DFT results

When the removal of one surface atom as NbH(g) on H adsorbed on clean NbN(100), coverage 10.3 nm⁻² (0.78 nm² cell) is calculated with RPBE//r²SCAN+rVV10 (remark: not checked against measurements; a rebuilt layer, which a real surface needn't reach; an upper bound), the minimum removal energy over the sites sampled, any ligands coming from the surface is 6.93 eV. We ran r²SCAN+rVV10 on a polar o-phase (Pca21) Hf0.5Zr0.5O2 (011) film with 8 layers of metal ions and vacuum on both sides (polar axis c, Hf and Zr in alternate planes, with 3 × (O replaced by 2 F) on each face per 37 Å² cell) (remark: not checked against measurements; includes the effect of the field from its faces' net charge) and found that its half the slab's total excess 2D stress along the 5.25 Å lattice vector (tensile positive) is -1.27 N/m, its excess stress per surface transverse to the 5.25 Å cell edge (positive values tensile) is -1.99 N/m and its magnitude of the excess shear force per unit length per face along the 5.25 Å cell edge is 0.14 N/m. We ran PBE0-D3(BJ) on r²SCAN+rVV10 geometries on one CH4 molecule in amorphous As2Se3 (at one cell's lowest site, centred 2.57 Å from the nearest atom of the undisturbed glass, closest contact H to Se 2.80 Å) (remark: not checked against measurements; a learned potential made the glass) and found that its solution energy (relative to the free gas, negative if bound) is -0.20 eV. We ran DFT (r2SCAN) on an In atom (neighbours O at 2.12, 2.13, 2.18 and 2.32 Å; nearest metal Ga at 2.97 Å; 1.69 Å from the defect) with the most spin in its sphere at an O vacancy with one H 3.1 Å away (charge 0; as H on metal; the missing O was bonded to 1 In, 1 Ga and 1 Zn; the metals nearest to the vacant site are In at 1.7 Å, Zn at 2.2 Å, Zn at 3.2 Å, In at 3.4 Å and Ga at 3.4 Å) in low-density amorphous InGaZnO4 (4.75 g/cm³) (remark: a learned potential made the glass; this form is never the stable one in HSE06) and found that its s-channel spin population in the atom's projector augmented-wave sphere is 0.176 electrons, its spin-up minus spin-down p occupancy of the atom's PAW sphere is 0.097 electrons and its n_d↑ − n_d↓ in the atom's PAW sphere is -0.001 electrons. When the conversion of adsorbed N2H4 to adsorbed NH2NH plus adsorbed hydrogen on Ru(10-15) covered beforehand by 0.6 p-cymene per nm² (1.69 nm² cell, cymene: p-cymene) is calculated with rev-vdW-DF2 (remark: this method missed its lab check on clean surfaces' barriers; the search may have missed a lower arrangement of the layer), the activation energy from the adsorbed reactant is 0.61 eV and the reverse E_a relative to isolated adsorbed products is 1.03 eV. We ran r²SCAN on HSE06 geometries on La on Hf's site next to Y on Hf's site in HfO2 [Pca21] (charge -1, spin 1/2, about C1 symmetry, nucleus: O with 1 O at 2.12 Å, 3 Hf at 2.18 to 2.23 Å and 1 Y at 2.40 Å, 2.12 Å from the atom with the most spin) (remark: this charge is never the stable one; the electron may be partly the host's own) and found that its e²qQ/h for ¹⁷O is -5.26 MHz and its site spin magnetisation (Voronoi-cell integration) is 0.343 electrons. We ran HSE06 ΔSCF on r²SCAN geometries on a Zn atom (with a share of the trapped electrons; neighbours O at 1.94, 1.97 and 2.01 Å; nearest metal In at 2.50 Å; 3.86 Å from the defect) at interstitial H (charge -1; as a hydroxyl; nearest metals Zn at 2.5 Å, Zn at 2.6 Å, Zn at 2.6 Å, Zn at 2.7 Å and In at 2.7 Å) in a-InZnO (In:Zn = 1:5) (remark: not checked against measurements; a learned potential made the glass; it may ionize in a larger cell; metals trap two of the electrons, and in HSE06 such forms are almost never as stable as charge +1; includes a lasting rearrangement of the glass; without the cell's charged background, about 0.2 eV higher per unit of positive charge) and found that its Zn 2p core-level binding energy shift relative to the Zn average in the defect-free film is -0.20 eV. When one C atom on unsupported pristine monolayer MoS2 in the 1H phase (where it lands) is calculated with rev-vdW-DF2 on r²SCAN+rVV10 geometries, the net spin magnetic moment μ_s is 2 μ_B.